Calculated properties

| formula | space group | case | theory | remark | result |
|---|---|---|---|---|---|
| alpha-quartz SiO₂ | P3₂21, #154 | complex of a boron dopant on a silicon site and a nitrogen dopant on an oxygen site, charge 0, spin 1, about C1 symmetry, nucleus: Si with 3 O at 1.59 to 1.60 Å and 1 N at 1.78 Å, 1.78 Å from the atom with the most spin | DD-PBE0 on HSE06 geometries | the ground state is unsure; HSE06, which gave the structure, may spread the hole too far | site spin magnetisation (Voronoi-cell integration) 0.011 electrons |
| Al(CH₃)₃ adsorbed on the mixed aluminum/nickel-terminated (110) face of NiAl already covered with 7.5 CH₃ species per square nanometer | - | 0.94 nm² cell | rev-vdW-DF2 | this method missed its lab check on clean surfaces; it binds differently on the clean surface | adsorption energy relative to that on the clean surface (positive = destabilized) 0.32 eV |
| diffusion of the W vacancy in bulk tetragonal WSi2 | - | - | RPBE | the same calculation in r2SCAN missed its lab check | migration energy (E_m) 5.74 eV |
| amorphous phase of InGaZnO₄ (270 K/ps quench) | - | Ga atom (bonded to 6 O; 3.53 Å from the defect) at an O vacancy holding one H (charge -1; as H on metal; the missing O was bonded to 2 In and 2 Zn; nearest metals Zn at 1.7 Å, Zn at 1.9 Å, In at 2.7 Å, In at 2.7 Å and Ga at 3.2 Å) | r2SCAN | such values missed their lab check; a learned potential made the glass; metals trap two of the electrons, and in HSE06 such forms are almost never as stable as charge +1; includes a lasting rearrangement of the glass; the sign means little, as η is near 1 | ⁷¹Ga quadrupole coupling constant (C_Q) 4.2 MHz; electric field gradient asymmetry parameter 0.95 |
| β-Si3N4(0001) with 6.0 NH2 and 6.0 NH per nm² | - | C atom (in C10H24N3W; bonded to 3 H and C; one of 6 alike) of the adsorbed product of the step N-H* + W(NtBu)2(NMe2)2 → N-W(NtBu)2(NMe2)* + HNMe2, coverage 0.67 per nm² | r2SCAN+rVV10 | the product may have lower forms | C-H bond distance 1.09 Å; d(C–C) 1.54 Å; height z (z = 0 at the top heavy atom of the adsorbate-free surface) 4.7 Å |
| N on O's site in amorphous In-Ga-Zn oxide (In:Ga:Zn = 5:1:6) | - | at an O site originally bonded to In at 2.14 Å, In at 2.20 Å, In at 2.21 Å, Fermi level at the conduction band minimum, against ½N2 and ½O2 | HSE06 | a learned potential made the glass; not checked against measurements, and a related check on crystals missed; a single hole may be bound too weakly; one site in one model | defect formation energy, q = 0 4.89 eV |
| L12 ScGa₃ | Pm-3m, #221 | averaged over orientations, single crystal with fully diffuse surfaces | RPBE + a Boltzmann size-effect model | not checked against measurements; its bulk resistivity comes from a calculation that missed its lab check | electrical resistivity at T = 295 K for a square cross-section interconnect line with 5 nm width 32.3 uOhm cm; electrical resistivity at T = 295 K for a square cross-section interconnect line with 10 nm width 23.1 uOhm cm; electrical resistivity at T = 295 K for a square cross-section interconnect line with 20 nm width 18.4 uOhm cm; electrical resistivity at T = 295 K for a square cross-section interconnect line with 50 nm width 15.7 uOhm cm |
| hydroxylated alpha-phase Al₂O₃ (0001) with 15.3 × 10¹⁴ bridging OH groups per cm² | - | Al atom (in CH4Al; bonded to H and C, and to 2 O of the surface) of reacted AlMe (turned into CH4Al (with H from the slab, on O)), coverage 0.73 per nm² | PBEsol ΔSCF on r2SCAN+rVV10 geometries | its lab check passed, but had no case like this; its calibration, in a metal, may not carry over; other products may be lower | binding energy E_b of the aluminum 2p3/2 level with respect to the vacuum level of the surface without adsorbates (calibrated to one measured line) 77.35 eV |
| acetylacetonate (acac) adlayer on Ni/Si-terminated NiSi(111) | - | 1.54 nm² cell, acac: acetylacetonate | rev-vdW-DF2 | - | work function at a coverage of 2.6 per nm² 3.74 eV; Bader net charge per adsorbed species (mean) at 2.6/nm² -2.09 e |
| amorphous indium gallium zinc oxide with an atomic ratio of In:Ga:Zn = 3:2:1 | - | In atom (bonded to 4 O; to 5 O without the defect; 2.61 Å from the defect) at an O vacancy holding one H (charge +1; as H on metal; the missing O was bonded to 2 In and 1 Zn; nearest metals In at 1.9 Å, Zn at 2.3 Å, In at 2.6 Å, Ga at 2.9 Å and Ga at 3.3 Å) | r2SCAN | such values missed their lab check, which had only other elements; a learned potential made the glass; includes a lasting rearrangement of the glass | ¹¹⁵In nuclear quadrupole coupling constant (C_Q) 197 MHz; electric field gradient asymmetry parameter 0.89 |
| oxygen outdiffusion at the copper (110) surface | - | 1.8 O atoms/nm², from its most stable site up to 2.15 Å deep to that on the surface | RPBE + harmonic transition-state theory on rescaled rev-vdW-DF2 geometries and vibrations | - | log10 of the rate coefficient in 1/s at 200 °C 8.8; log10 of the rate coefficient in 1/s at 300 °C 9.5; log10 of the rate coefficient in 1/s at 400 °C 10.0 |
| gas-phase reaction Al(CH3CH(CH3)O)(CH3)2 + SiH3OH → Al(OSiH3)(CH3)2 + CH3CH(CH3)OH | - | second reactant: a molecular model of a lone silanol, in its smallest model; surface modeled: silica | ωB97M-V//ωB97X-D3(BJ) | not checked against measurements | H(products) − H(reactants) at 298 K -23.9 kJ/mol; molar Gibbs energy change on reaction at 100 °C and a pressure of 1 bar -29.5 kJ/mol; molar Gibbs energy change on reaction at 200 °C and a pressure of 1 bar -30.8 kJ/mol; molar Gibbs energy change on reaction at 300 °C and a pressure of 1 bar -32.0 kJ/mol; molar Gibbs energy change on reaction at 400 °C and a pressure of 1 bar -33.2 kJ/mol |
| GaEt3 adsorbed on bare Ru(0001) | - | coverage 0.99 per nm², reacted: split into GaC2H5 (on Ru) and 2 × C2H5 (on Ru), 2 Ga-C bonds opened | vdW-DF2 | the same calculation in r2SCAN+rVV10 missed its lab check; other products may be lower | reactive adsorption energy E_ads vs. gas-phase adsorbate (more negative = stronger binding) -1.84 eV |
| amorphous In-Ga-Zn oxide (In:Ga:Zn = 2:1:1) | - | O atom (of a hydroxyl; neighbours Zn at 1.97 Å (which has 4 O), Zn at 2.02 Å (4 O), In at 2.24 Å (6 O); H at 1.006 Å; 1.01 Å from the defect) at interstitial H (charge +1; as a hydroxyl; nearest metals Zn at 2.2 Å, Ga at 2.4 Å, Zn at 2.4 Å, In at 2.6 Å and In at 2.8 Å) | r2SCAN with half a core hole | such values missed their lab check; a learned potential made the glass | O K-edge XAS onset shift vs. the same atom in the defect-free structure 2.36 eV; defect-induced shift of the same atom's O K-edge absorption centroid 1.54 eV |
| 3-atom Ni cluster on TiN(111) terminated by a complete NH layer at the positions of the next N layer | - | lowest heaped or upright form | r2SCAN+rVV10 | an idealized termination | shortest Ni-Ni internuclear distance in the cluster 2.34 Å; shortest interatomic distance to N in the surface 1.90 Å; net Bader charge of the cluster 0.66 e; cluster net spin magnetic moment from Hirshfeld analysis 2.7 μB; adhesion energy relative to the free cluster frozen in its supported geometry (positive = bound) 4.34 eV |
| H-terminated Si(100)-(2×1) (one H per dimer atom) | - | band of the rock of CH3 bonded to N (mixed with the rock of CH3 bonded to C; the lower in wavenumber of 2 such; 2 modes per cell) at the reacting site after the step Si-H* + Hf(NEtMe)4 → Si-NEtMe* + HfH(NEtMe)3, 1.2 nm² cell | r2SCAN+rVV10 | not checked against measurements; this method's intensities are noisy on Si and Ge, and weak ones by twofold or more; the product may have lower forms | IR band intensity per simulation cell (electric field along the surface normal) 1.7 km/mol |
| the reaction hfac* + HCOOH* → Hhfac* + HCOO* on Ir(111) | - | Hhfac: hexafluoroacetylacetone (enol), hfac: hexafluoroacetylacetonate | harmonic transition-state theory on r2SCAN+rVV10//rev-vdW-DF2 | the same calculation in rev-vdW-DF2 missed its lab check on barriers | log10 of the backward rate constant in site⁻¹ s⁻¹ at 300 °C and unit coverages 7.8 |
| amorphous In-Ga-Zn oxide (In:Ga:Zn = 1:3:6) | - | Ga atom (bonded to 4 O at 1.84 to 1.91 Å) (the lower in coupling of 2 such), defect-free, quenched sample 3 | HSE06 on r2SCAN geometries | such values missed their lab check; a learned potential made the glass | ⁷¹Ga quadrupole coupling constant (C_Q) -5.4 MHz |
| dissociative electron capture by gaseous SiH₂BrI to give SiH₂Br⁻ and atomic iodine | - | - | CCSD(T)//ωB97X-D3(BJ) | not checked against measurements | thermochemical threshold E_th(0 K) 1.07 eV |
| substitutional N on the O site in amorphous In-Ga-O (In:Ga = 3:1) | - | charge +1, as N bonded to an O, with O bonded to In at 2.27 Å, In at 2.35 Å, and N bonded to Ga at 1.90 Å, In at 2.17 Å, In at 2.27 Å | r2SCAN | a learned potential made the glass | d(O–N) 1.501 Å; maximum harmonic wavenumber ν̃_max of the defect atoms, host held fixed 801 cm⁻¹; Bader charge on that O atom -0.84 e; Bader charge on that N atom -0.90 e |
| aqueous cleavage of the B-N bond of B(OH)2-NHB(NH2)2 (a cluster model of boron nitride) by acid hydrolysis with H3O⁺ | - | 3 further explicit waters, etchant at 1 mol/L, associative path | PBE0-D3(BJ)/SMD//B3LYP-D4 | this method missed its lab check | ΔG(separated reactants → reactant complex) at 25 °C -12.5 kJ/mol; G(TS1) − G(separated reactants) for B–O formation at 25 °C 38.4 kJ/mol; ΔG of the first intermediate (adduct) vs. separated reactants at 25 °C 10.7 kJ/mol; ΔG(separated reactants → TS2) at 25 °C (H transfer) 15.1 kJ/mol; Gibbs free energy of the second intermediate (adduct) relative to the separated reactants at 25 °C 12.5 kJ/mol; Gibbs free energy change from the separated reactants to the product complex at 25 °C -34.4 kJ/mol |
| Si–O bond rupture in the Si(OSiH₃)₂(NH₂)-OSiH₃ cluster model of silicon oxynitride on acid hydrolysis by H₃O⁺ in aqueous medium | - | 3 further explicit waters, etchant at 1 mol/L, associative path | LC-ωPBE-D3(BJ)/SMD//B3LYP-D4 | this method missed its lab check | effective activation Gibbs energy at 25 °C (maximum rise above the lowest preceding minimum, reactants included) 29.5 kJ/mol; log10(k_Eyring/s⁻¹) per bond at 25 °C with 1 mol/L etchant 7.6 |
| AlCl3 adsorbed on W(110), with half a layer of O in threefold hollows (2×1) | - | coverage 0.88 per nm², reacted: split into AlCl2 (on O) and Cl (on W), 1 Al-Cl bond opened | r2SCAN+rVV10 | not checked against measurements; counts from the monomer, though the vapour can be largely dimers; other products may be lower | reactive adsorption energy E_ads vs. gas-phase adsorbate (more negative = stronger binding) -2.56 eV |
| reaction Cu(hfac)2* → Cu(hfac)* + hfac* on Al-terminated θ-CuAl2(001) precovered with 3.8 CH3 per nm² | - | 1.83 nm² cell, hfac: hexafluoroacetylacetonate | harmonic transition-state theory on rev-vdW-DF2 | this method missed its lab check on clean surfaces' barriers; the saddle has no imaginary mode on a rigid slab; the surface itself rearranges; the search may have missed a lower arrangement of the layer; may be too fast, as any rise to the separated fragments isn't counted | log10 of the reactive sticking coefficient at 300 °C, neglecting site blocking by the layer 0.0 |
| amorphous HfO₂ film with TiN(001) top and bottom electrodes and 5.2 × 10¹⁴ cm⁻² of extra oxygen | - | O atom (bonded to 3 Hf at 2.13 to 2.18 Å and 1 La at 3.04 Å; bonded to the added La; 4.8 Å into the amorphous HfO2 from the electrode's outer plane) at La on Hf's site (2.9 Å into the amorphous HfO2 from the electrode's outer plane) in a stack | r2SCAN ΔSCF | atoms' shifts narrowly missed their lab check; one small model of the interface; the stack has a lower, rebuilt form; includes a wider rearrangement of the stack; atoms move off their sites | ΔBE (O 1s, same atom, with defect minus without) 0.63 eV |
| Mo((CH3)3CN)2(CH3NCH2)(N(CH3)2) adsorbed on Mo/N-terminated β-Mo2N(001) | - | - | optB88-vdW//rev-vdW-DF2 | the same calculation in rev-vdW-DF2 missed its lab check; the program warned about an electronic state | formation energy ΔE_f with respect to solid molybdenum and gaseous CH₄, NH₃ and H₂ 4.93 eV |
| unsupported (001) nanosheet comprising 8 cationic layers of m-Hf₀.₅Zr₀.₅O₂ (P21/c) | - | Hf and Zr in alternate planes, with 2 × (O replaced by 2 F) on each face per 27 Å² cell | one-shot HSE06 on r2SCAN+rVV10 orbitals and geometries | not checked against measurements; the k-mesh can miss a band edge | ionization energy of the surface with the higher vacuum level 10.25 eV; ionisation energy on the lower-vacuum-level side 10.16 eV; electron affinity of the surface with the higher vacuum level 4.72 eV; electron affinity χ at the face with the lower vacuum level 4.63 eV; calculated bandgap energy (counting any surface states) 5.5 eV |
| gaseous PBr3⁺ | - | doublet, cation of: phosphorus tribromide | ωB97X-D3(BJ) | - | zero-point energy 0.116 eV |
| the gas-phase dissociative ionization e⁻ + CH2FCHF → CHF=CHF + H⁺ + 2 e⁻ | - | parent molecule: 1,2-difluoroethyl radical | B2GP-PLYP-D3(BJ)//ωB97X-D3(BJ) | not checked against measurements | thermochemical threshold E_th(0 K) 15.20 eV |
| H/Ge(110) at a coverage of one H on every top-layer Ge atom | - | etch step (*Ge)(*GeH)2GeH + H2O(g) → (*Ge)(*GeH)GeH(OH) + *GeH2 (H2O breaking the Ge-Ge chain bond), 1.36 nm² cell | r2SCAN+rVV10 | - | Ge-O distance at the transition state (a bond that the reaction forms) 1.93 Å; Ge-H distance at the transition state (a bond that the reaction forms) 1.81 Å; oxygen–hydrogen separation in the transition state for the bond that breaks 1.19 Å; TS bond distance of the Ge–Ge bond cleaved in the reaction 3.57 Å; TS imaginary frequency (lower bound) 582 cm⁻¹ |
| wurtzite Al0.75Sc0.25N with Be on 4.17% of the cation sites and O on 4.17% of the anion sites | - | stress-free, one quasi-random Al34Sc12Be2N46O2 cell, uniform polarization reversal through the layered hexagonal structure | HSE06 on r2SCAN+rVV10 geometries | not checked against measurements | barrier height for polarization switching 122.9 meV per formula unit |
| amorphous hydrogenated silicon carbide (a-SiC:H) containing 42 at.% hydrogen (Si₄₀C₄₄H₆₀ model) | - | reaction Si-H + H2 → Si-H + H2 of one molecule with one Si-H bond, at one 1.47 Å bond picked for a low transition state, with the attacked Si bonded to 1 H and 3 C, and the leaving H to 1 Si, with the molecule beside it, before it reacts | r2SCAN+rVV10 | the glass is a bond-switching model | atoms-in-molecules (AIM) charge on the Si undergoing attack 2.72 e; QTAIM charge of the leaving H atom -0.67 e; Bader charge of the molecule's attacking hydrogen 0.00 e; partial charge (Bader) on the transferred H -0.01 e |